Relaxed structures from a DFT study of the reaction Al(C2H5)3* → Al(C2H5)2* + C2H5* on Al-terminated θ-CuAl2(001) precovered with 3.3 (Cp) per nm²

They can include metastable forms and reference structures, such as a clean host or a free molecule. Learned potentials proposed many of the starting structures, and made any amorphous part.

A slab (Al80C30Cu30H30), relaxed in rev-vdW-DF2 with the first 60 atoms held:
170
Lattice="13.5152 0 0 0 13.5152 0 0 0 27.5" pbc="T T F"
Al 2.275 0.068 6
Al 5.474 0.428 6
Al 13.447 2.275 6
Al 3.131 2.635 6
Al 7.681 2.771 6
Al 10.88 3.131 6
Al 5.338 4.978 6
Al 8.537 5.338 6
Al 13.087 5.474 6
Al 2.771 5.834 6
Al 10.744 7.681 6
Al 0.428 8.041 6
Al 4.978 8.177 6
Al 8.177 8.537 6
Al 2.635 10.384 6
Al 5.834 10.744 6
Al 10.384 10.88 6
Al 0.068 11.24 6
Al 8.041 13.087 6
Al 11.24 13.447 6
Cu 0 0 7.218
Cu 9.461 1.352 7.218
Cu 5.406 2.703 7.218
Cu 1.352 4.055 7.218
Cu 10.812 5.406 7.218
Cu 6.758 6.758 7.218
Cu 2.703 8.109 7.218
Cu 12.164 9.461 7.218
Cu 8.109 10.812 7.218
Cu 4.055 12.164 7.218
Al 3.987 0.924 8.435
Al 7.186 1.284 8.435
Al 11.736 1.419 8.435
Al 1.419 1.779 8.435
Al 9.393 3.627 8.435
Al 12.591 3.987 8.435
Al 3.627 4.122 8.435
Al 6.826 4.482 8.435
Al 1.284 6.33 8.435
Al 4.482 6.69 8.435
Al 9.033 6.826 8.435
Al 12.232 7.186 8.435
Al 6.69 9.033 8.435
Al 9.889 9.393 8.435
Al 0.924 9.529 8.435
Al 4.122 9.889 8.435
Al 12.096 11.736 8.435
Al 1.779 12.096 8.435
Al 6.33 12.232 8.435
Al 9.529 12.591 8.435
Cu 0 0 9.653
Cu 9.461 1.352 9.653
Cu 5.406 2.703 9.653
Cu 1.352 4.055 9.653
Cu 10.812 5.406 9.653
Cu 6.758 6.758 9.653
Cu 2.703 8.109 9.653
Cu 12.164 9.461 9.653
Cu 8.109 10.812 9.653
Cu 4.055 12.164 9.653
Al 0.156 11.23 10.745
Al 2.314 0.096 10.794
Al 13.443 2.298 10.838
Al 10.914 3.133 10.756
Al 5.298 4.988 10.753
Al 2.769 5.829 10.77
Al 10.697 7.706 10.813
Al 5.842 10.733 10.764
Al 10.382 10.882 10.784
Al 7.967 13.082 10.816
Al 11.242 13.447 10.814
Al 5.428 0.434 10.914
Al 3.153 2.645 10.874
Al 7.678 2.808 10.875
Al 8.534 5.298 10.89
Al 0.424 7.972 10.879
Al 4.997 8.206 10.853
Al 8.131 8.545 10.906
Al 2.737 10.355 10.893
Al 13.102 5.445 10.953
Cu 13.508 0.038 12.104
Cu 9.437 1.358 12.119
Cu 1.378 4.002 12.1
Cu 10.832 5.409 12.121
Cu 6.747 6.726 12.108
Cu 2.732 8.118 12.118
Cu 12.17 9.466 12.083
Cu 8.106 10.769 12.135
Cu 5.351 2.728 12.166
Cu 4.075 12.111 12.154
Al 7.142 1.143 13.01
Al 11.787 1.594 13.038
Al 4.434 6.463 13.009
Al 9.1 6.966 13.007
Al 0.962 9.732 12.966
Al 9.666 12.607 12.994
Al 1.565 1.692 13.053
Al 12.214 11.753 13.089
Al 9.688 3.53 13.213
Al 6.666 4.502 13.201
Al 1.621 6.199 13.221
Al 12.14 7.25 13.157
Al 1.811 12.228 13.164
Al 4.061 0.806 13.357
Al 12.678 4.095 13.399
Al 6.691 8.869 13.437
Al 10.105 9.972 13.4
Al 6.074 11.459 13.365
Al 3.45 3.918 13.538
Al 3.913 9.777 13.642
C 6.588 0.382 14.838
C 0.548 6.227 14.926
C 9.032 7.791 14.874
C 12.88 7.201 15.085
H 2.456 8.475 15.104
C 6.686 12.416 15.108
C 5.155 0.712 15.199
C 9.087 4.095 15.188
H 9.917 4.818 15.194
C 13.394 4.863 15.194
H 7.488 5.687 15.203
C 7.601 8.271 15.216
C 9.893 9.044 15.183
C 7.699 4.617 15.285
H 13.16 8.24 15.328
H 7.663 11.965 15.315
H 7.301 0.949 15.467
H 4.569 3.384 15.493
H 0.563 4.067 15.52
H 10.921 8.827 15.5
C 3.137 9.22 15.548
H 4.96 1.715 15.581
C 3.515 3.681 15.62
H 9.328 6.985 15.581
H 6.922 7.475 15.563
H 1.278 6.421 15.743
C 5.526 12.053 15.904
C 4.638 13.103 15.95
H 2.56 1.648 16.016
C 9.145 2.978 16.087
C 12.298 5.192 16.118
C 11.999 6.519 16.06
H 4.836 7.827 16.14
H 1.636 10.848 16.063
C 7.034 3.818 16.246
H 3.875 5.849 16.214
C 7.809 9.361 16.191
C 9.089 9.806 16.163
H 10.03 2.362 16.252
C 2.656 2.696 16.297
H 5.349 11.068 16.335
C 3.353 4.913 16.407
C 4.184 8.655 16.414
C 2.495 10.255 16.375
H 3.66 13.067 16.429
H 6.027 3.995 16.618
H 11.2 7.006 16.618
C 7.901 2.8 16.692
H 11.775 4.457 16.733
H 9.48 10.647 16.739
H 7.01 9.771 16.808
C 2.004 3.316 17.333
H 7.646 2.03 17.418
C 2.443 4.689 17.407
C 4.192 9.334 17.606
C 3.142 10.325 17.582
H 1.268 2.856 17.992
H 2.095 5.427 18.129
H 4.874 9.159 18.439
H 2.914 11.015 18.394
